Calculated properties

* platinum titanium oxide (PtTiO4) (I41md, no. 109), p-type conduction: r2SCAN + SOC (remark: The undoped crystal's own electrons and holes change the coefficient by 10 μV/K or more up to 10¹⁹ per cm³ at 900 K, and the second set's often at heavier doping and lower temperature too. Those values hang on the gap, and on giving electrons and holes the same relaxation time. r2SCAN usually makes a gap too narrow. HSE06 gives these bands a gap of 2.34 eV) Seebeck coefficient at 900 K (doping 1e+18 per cm³) 168 μV/K, Seebeck coefficient at 900 K (doping 1e+19 per cm³) 558 μV/K, Seebeck coefficient at 900 K (doping 1e+20 per cm³) 379 μV/K, Seebeck coefficient at 900 K (doping 1e+21 per cm³) 188 μV/K
* PdGeO4 (C2/m, no. 12), electrons in the conduction band: r2SCAN + SOC Seebeck coefficient at 900 K (doping 1e+18 per cm³) -783 μV/K, Seebeck coefficient at 900 K (doping 1e+19 per cm³) -585 μV/K, Seebeck coefficient at 900 K (doping 1e+20 per cm³) -388 μV/K, Seebeck coefficient at 900 K (doping 1e+21 per cm³) -206 μV/K
* Na3MoO3N (Pmn21, no. 31), p-type conduction: r2SCAN + SOC (remark: The holes are so heavy that they may hop rather than move in bands, which the calculation assumes) Seebeck coefficient at 900 K (doping 1e+18 per cm³) 898 μV/K, Seebeck coefficient at 900 K (doping 1e+19 per cm³) 699 μV/K, Seebeck coefficient at 900 K (doping 1e+20 per cm³) 501 μV/K, Seebeck coefficient at 900 K (doping 1e+21 per cm³) 301 μV/K
* Ge3Sb4O12 (I-43d, no. 220), p-type conduction: HSE06 + SOC Seebeck coefficient at 900 K (doping 1e+18 per cm³) 768 μV/K, Seebeck coefficient at 900 K (doping 1e+19 per cm³) 569 μV/K, Seebeck coefficient at 900 K (doping 1e+20 per cm³) 371 μV/K, Seebeck coefficient at 900 K (doping 1e+21 per cm³) 172 μV/K
* Ba3Sc2TeO9 (P63mc), electrons: r2SCAN + SOC Seebeck coefficient at 900 K (doping 1e+18 per cm³) -632 μV/K, Seebeck coefficient at 900 K (doping 1e+19 per cm³) -434 μV/K, Seebeck coefficient at 900 K (doping 1e+20 per cm³) -241 μV/K, Seebeck coefficient at 900 K (doping 1e+21 per cm³) -76 μV/K
* In3AlO6 (R-3), holes: HSE06 + SOC Seebeck coefficient at 900 K (doping 1e+18 per cm³) 850 μV/K, Seebeck coefficient at 900 K (doping 1e+19 per cm³) 652 μV/K, Seebeck coefficient at 900 K (doping 1e+20 per cm³) 454 μV/K, Seebeck coefficient at 900 K (doping 1e+21 per cm³) 256 μV/K
* Na2GeTeO6 (P-31c), electrons: HSE06 + SOC Seebeck coefficient at 900 K (doping 1e+18 per cm³) -542 μV/K, Seebeck coefficient at 900 K (doping 1e+19 per cm³) -345 μV/K, Seebeck coefficient at 900 K (doping 1e+20 per cm³) -163 μV/K
* L12 LuAl3 (Pm-3m, no. 221), p-type conduction: HSE06 + SOC Seebeck coefficient at 900 K (doping 1e+18 per cm³) 1 μV/K, Seebeck coefficient at 900 K (doping 1e+19 per cm³) 1 μV/K, Seebeck coefficient at 900 K (doping 1e+20 per cm³) 1 μV/K, Seebeck coefficient at 900 K (doping 1e+21 per cm³) 0 μV/K
* tetragonal Rb2TeBr6 (I4/m, no. 87), electrons in the conduction band: HSE06 + SOC Seebeck coefficient at 900 K (doping 1e+18 per cm³) -664 μV/K, Seebeck coefficient at 900 K (doping 1e+19 per cm³) -466 μV/K, Seebeck coefficient at 900 K (doping 1e+20 per cm³) -270 μV/K, Seebeck coefficient at 900 K (doping 1e+21 per cm³) -89 μV/K
* yttrium copper sulfide (YCuS2) (P212121, no. 19), electrons in the conduction band: r2SCAN + SOC Seebeck coefficient at 900 K (doping 1e+18 per cm³) -622 μV/K, Seebeck coefficient at 900 K (doping 1e+19 per cm³) -427 μV/K, Seebeck coefficient at 900 K (doping 1e+20 per cm³) -245 μV/K, Seebeck coefficient at 900 K (doping 1e+21 per cm³) -123 μV/K
* intermetallic RhIn3 (P42/mnm, no. 136), p-type conduction: HSE06 + SOC Seebeck coefficient at 900 K (doping 1e+18 per cm³) -10 μV/K, Seebeck coefficient at 900 K (doping 1e+19 per cm³) -10 μV/K, Seebeck coefficient at 900 K (doping 1e+20 per cm³) -10 μV/K, Seebeck coefficient at 900 K (doping 1e+21 per cm³) -15 μV/K
* BaTi4O9 (Pmmn), holes: HSE06 + SOC (remark: The holes are so heavy that they may hop rather than move in bands, which the calculation assumes) Seebeck coefficient at 900 K (doping 1e+18 per cm³) 865 μV/K, Seebeck coefficient at 900 K (doping 1e+19 per cm³) 666 μV/K, Seebeck coefficient at 900 K (doping 1e+20 per cm³) 468 μV/K, Seebeck coefficient at 900 K (doping 1e+21 per cm³) 270 μV/K